Simulation summary

crystal & space group & functional & ρ [g/cm^3] \\
\hline
Ba3AuO & C2/m & r2SCAN+rVV10 & 5.86 \\